When orthorhombic CoMo5Ta6 (Immm) is calculated with HSE12, the V/N is 16.1 A^3/atom.

We ran PBEsol on the orthorhombic BaHfS3(001) surface (Pnma) (film thickness 6.9 Å) (remark: doubtful: the cells may differ in a second way, such as a distortion that only some of them made, so their differences needn't come from the stated change) and found that its calculated band gap is 1.83 eV.

We ran r2SCAN+D3(BJ) on Bi on the Ge site (Bi_Ge) in α-quartz GeO2 (1 in every 9 substituted) and found that its ΔE_sub is 3.68 eV.

We ran HSEsol on the tetragonal Hf5MnRh4(101) surface (P4/mmm) (film thickness 9.4 Å) (remark: doubtful: it includes the strain energy of another functional's geometry) and found that its E_surf is 2.68 J m-2.

We ran r2SCAN on a neutral Ti vacancy (5-fold site) in Ti3SiO8 (Cm) (36-atom cell, from the pure elements) and found that its defect formation enthalpy ΔHf is 15.41 eV.

When a neutral Sr monovacancy (V_Sr) (5-fold site) in tetragonal FO3ScSr2 (P4/nmm) (supercell of 28 atoms) is calculated with N12, the net spin magnetization integrated over the cell is 1.994 μ_B and the maximum local spin moment is 0.259 μ_B.

When the tetragonal Al2CuPtRu2(110) surface (P4/mmm) (film thickness 6.4 Å) is calculated with r2SCAN, the WF is 4.85 eV.

We ran r2SCAN+D3(BJ)-ATM on the hexagonal Cu2InMg(11-20) surface (P63/mmc) (film thickness 10.9 Å) and found that its WF is 4.53 eV.

We ran PET-OMat-S (machine-learned potential) on P on the Se site (P_Se) (site 4 of 7) in trigonal NbSe7TeW3 (P3m1) (1 in every 21 substituted) (remark: doubtful: it includes the strain energy of another functional's geometry) and found that its ΔE_sub is 1.25 eV.

When neutral interstitial P (P_i) in orthorhombic Al3Ga5P8 (Pmm2) (supercell of 32 atoms) is calculated with PBEsol, the max. displacement of host atoms is 1.113 Å.

We ran PBEsol on a neutral Pt monovacancy (V_Pt) (site 2 of 3) in monoclinic AgPt2Se4 (P2/m) (relative to the pure elements, supercell of 28 atoms) and found that its defect formation enthalpy ΔHf is 1.81 eV.

When Ni substituting for Au in Y2IrAuC (P4/mmm) (12.5% Ni) is calculated with MGGAC, the DOS near EF (about ±0.4 eV) is 0.360 states/eV per atom.

We ran PBEsol on the tetragonal BaBi2Mg(100) surface (P4/nmm) (film thickness 7.0 Å) and found that its E_surf is 0.70 J m-2.

When Al on the Ge site (Al_Ge) in double perovskite GeLa2MgO6 (1 in every 4 substituted) is calculated with PBEsol, the ΔE_sub is -1.21 eV.

We ran r2SCAN on O on the P site (O_P) (next to 3 Hf and 3 Ti) in trigonal Bi2Hf3P2Ti (P3m1) (25% O doping) and found that its DOS near EF (about ±0.4 eV) is 0.453 states/eV per atom.

We ran r2SCAN+D4 on a neutral As vacancy (site 4 of 6) in In8PAs6Sb (Cm) (32-atom cell) and found that its calculated HOMO-LUMO gap is 0.000 eV.

We ran PBEsol on the (001) surface of Ti6MoCo5 (Immm) (18.8 Å film) and found that its net magnetization is 0.04 μ_B/atom.

When a neutral Ba monovacancy (V_Ba) (14-fold site) in monoclinic Ag5Ba6Ga (C2/m) (relative to the pure elements, supercell of 24 atoms) is calculated with rev-vdW-DF2 (remark: doubtful: it includes the strain energy of another functional's geometry), the defect formation enthalpy ΔHf is 1.01 eV.

When the tetragonal Ag2Ca3Zn(101) surface (P4/mmm) (film thickness 10.3 Å) is calculated with r2SCAN+SOC, the WF is 3.14 eV.

When a neutral Te monovacancy (V_Te) (5-fold site) in triclinic Sc2Te3 (P-1) (supercell of 30 atoms, under tellurium-rich conditions) is calculated with PBEsol, the defect formation enthalpy ΔHf is 3.40 eV.

We ran N12 on Ba3Sr2Nb4O15 (P3m1) (remark: doubtful: it includes the strain energy of another functional's geometry) and found that its energy of mixing ΔE_mix (reference states: Ba5Nb4O15 and Sr5Nb4O15, both in space group P-3m1) is 8.455 meV per atom.

We ran r2SCAN+rVV10 on monoclinic GeSSe2Sn (P21) and found that its mean shortest distance from Se to any other atom is 2.361 Å and its mean shortest distance from S to any other atom is 2.231 Å.

We ran PBEsol on the tetragonal AlCaGePt2(100) surface (P4/nmm) (film thickness 6.1 Å) and found that its E_surf is 1.22 J m-2.

We ran HSEsol on BaGe3 (I4/mmm) and found that its DOS near EF (about ±0.4 eV) is 0.330 states/eV per atom.